Calculated properties

PET-OMat-S (machine-learned potential) gives tetragonal PtB in No. 139 (+5.4% shear strain between [110] and [001]) an energy relative to the unstrained cell of 6.469 meV/atom and a shear stress of 2.717 GPa.

MACE-MPA-0 (machine-learned potential) predicts that Co3Al2 in R-3m (-1.6% uniaxial strain along [0001]) has an energy relative to the unstrained cell of 2.668 meV/atom and a uniaxial stress, positive in tension of -4.196 GPa.

PET-MAD-S 1.6 (machine-learned potential) gives rhombohedral InGaZnO4 in No. 160 (+1.5% biaxial strain in the (10-10) plane) an energy relative to the unstrained cell of 4.106 meV/atom and a mean in-plane stress, positive in tension of 3.702 GPa.

PET-OMat-S (machine-learned potential) predicts that trigonal Hf3NbC2Si2 in No. 156 (+4.5% uniaxial strain along [1-100], other dimensions held) has an energy relative to the unstrained cell of 23.96 meV/atom and a uniaxial stress, positive in tension of 10.68 GPa.

SevenNet-l3i5 (machine-learned potential) predicts that D022 TaPd3 in No. 139 (+2.4% uniaxial strain along [100], other dimensions held) has an energy relative to the unstrained cell of 7.244 meV/atom and a uniaxial stress, positive in tension of 6.024 GPa.

r2SCAN predicts that hexagonal AuCuFe2O4 in No. 187 (+2.4% biaxial strain in the (0001) plane) (remark: doubtful) has an energy relative to the unstrained cell of 9.222 meV/atom.

PET-OMat-S (machine-learned potential) predicts that tetragonal Sr2Ti2Sb2OF2 in No. 139 (+0.75% biaxial strain in the (001) plane) has an energy relative to the unstrained cell of 1.145 meV/atom and a mean in-plane stress, positive in tension of 1.169 GPa.

PET-OMat-S (machine-learned potential) gives rhombohedral ZnIn4P4Se in No. 160 (+1.6% biaxial strain in the (0001) plane) an energy relative to the unstrained cell of 4.857 meV/atom and a mean in-plane stress, positive in tension of 1.864 GPa.

MACE-MPA-0 (machine-learned potential) gives orthorhombic Ca2Ir2Al in No. 71 (+1.5% uniaxial strain along [001]) an energy relative to the unstrained cell of 1.600 meV/atom and a uniaxial stress, positive in tension of 1.622 GPa.

GFN1-xTB (tight binding) gives rhombohedral Ti3NbC2N2 in No. 160 (-4.5% uniaxial strain along [11-20]) an energy relative to the unstrained cell of 20.44 meV/atom and a uniaxial stress, positive in tension of -16.85 GPa.

r2SCAN predicts that orthorhombic MgHgZn2Te4 in No. 38 (-2% biaxial strain in the (010) plane) has an energy relative to the unstrained cell of 6.601 meV/atom and a mean in-plane stress, positive in tension of -1.639 GPa.

MS2 predicts that beta-HgS in F-43m (+1.5% biaxial strain in the (001) plane) has an energy relative to the unstrained cell of 1.178 meV/atom and a mean in-plane stress, positive in tension of 0.529 GPa.

PBEsol predicts that orthorhombic Y3Cu4Ge4 in No. 71 (+3% uniaxial strain along [001], other dimensions held) has an energy relative to the unstrained cell of 9.905 meV/atom and a uniaxial stress, positive in tension of 5.902 GPa.

PET-MAD-S 1.6 (machine-learned potential) gives tetragonal Ba2SeH2 in No. 139 (-1.6% uniaxial strain along [100]) an energy relative to the unstrained cell of 1.575 meV/atom and a uniaxial stress, positive in tension of -1.305 GPa.

PBEsol predicts that hanawaltite (Hg7O3Cl2) (-2% biaxial strain in the (001) plane) has an energy relative to the unstrained cell of 3.276 meV/atom and a mean in-plane stress, positive in tension of -1.130 GPa.

PET-OMat-S (machine-learned potential) gives triclinic Na2Ba2UO2S4 in No. 2 (+3% biaxial strain in the (001) plane) an energy relative to the unstrained cell of 7.358 meV/atom and a mean in-plane stress, positive in tension of 1.587 GPa.

PBEsol predicts that cubic Ca8Co in No. 225 (-0.75% uniaxial strain along [110]) has an energy relative to the unstrained cell of 0.198 meV/atom and a uniaxial stress, positive in tension of -0.243 GPa.

EAM (force field) predicts that monoclinic Ag3Al5 in No. 8 (+2% biaxial strain in the (001) plane, other dimensions held) has an energy relative to the unstrained cell of 8.133 meV/atom and a mean in-plane stress, positive in tension of 3.506 GPa.

MEAM (force field) gives monoclinic MnNi2 in No. 11 (+3% uniaxial strain along [100], other dimensions held) an energy relative to the unstrained cell of 8.090 meV/atom and a uniaxial stress, positive in tension of 7.172 GPa.

PET-OMat-S (machine-learned potential) predicts that zinc-blende Si0.5Ge0.5 (+1% uniaxial strain along [001]) has an energy relative to the unstrained cell of 0.751 meV/atom and a uniaxial stress, positive in tension of 1.063 GPa.

r2SCAN predicts that ZnSnSb2 in I-42d (-3% biaxial strain in the (110) plane) has an energy relative to the unstrained cell of 18.30 meV/atom and a mean in-plane stress, positive in tension of -3.167 GPa.

PET-OMat-S (machine-learned potential) gives alpha-Pt2Si (+3.6% biaxial strain in the (100) plane) an energy relative to the unstrained cell of 22.01 meV/atom and a mean in-plane stress, positive in tension of 5.910 GPa.

SevenNet-0 (machine-learned potential) gives ThCr2Si2-type SmCo2P2 (+1.6% uniaxial strain along [001]) an energy relative to the unstrained cell of 0.830 meV/atom and a uniaxial stress, positive in tension of 1.062 GPa.

PET-OMat-S (machine-learned potential) predicts that tetragonal CaRuCuSi2 in No. 119 (-1% biaxial strain in the (001) plane) has an energy relative to the unstrained cell of 1.625 meV/atom and a mean in-plane stress, positive in tension of -1.597 GPa.

EAM (force field) predicts that rhombohedral Mo2CoPtAl8 in No. 146 (-1.5% biaxial strain in the (10-10) plane) has an energy relative to the unstrained cell of 2.970 meV/atom and a mean in-plane stress, positive in tension of -1.979 GPa.

r2SCAN predicts that monoclinic PtI2Br in No. 15 (-2% biaxial strain in the (001) plane) has an energy relative to the unstrained cell of 2.307 meV/atom and a mean in-plane stress, positive in tension of -0.562 GPa.

MACE-MPA-0 (machine-learned potential) gives Mg2LaSmCu4 in P-6m2 (+1% uniaxial strain along [0001]) an energy relative to the unstrained cell of 0.239 meV/atom and a uniaxial stress, positive in tension of 0.361 GPa.

PBEsol gives trigonal CsGeO6Cl in No. 149 (+1.6% uniaxial strain along [11-20]) an energy relative to the unstrained cell of 1.486 meV/atom and a uniaxial stress, positive in tension of 2.232 GPa.

r2SCAN gives monoclinic SiO2 in No. 9 (+0.75% biaxial strain in the (001) plane) an energy relative to the unstrained cell of 0.078 meV/atom and a mean in-plane stress, positive in tension of 0.452 GPa.

AM05 gives cubic HfSiO4 in No. 216 (+2.4% uniaxial strain along [110]) an energy relative to the unstrained cell of 2.642 meV/atom and a uniaxial stress, positive in tension of 1.544 GPa.

HSE12s gives tetragonal FePt3 in No. 139 (-1.5% biaxial strain in the (001) plane) (remark: doubtful) an energy relative to the unstrained cell of 6.355 meV/atom and a mean in-plane stress, positive in tension of -4.351 GPa.

PBEsol gives rhombohedral InAlS3 in No. 161 (+2% biaxial strain in the (0001) plane, other dimensions held) an energy relative to the unstrained cell of 10.09 meV/atom and a mean in-plane stress, positive in tension of 4.111 GPa.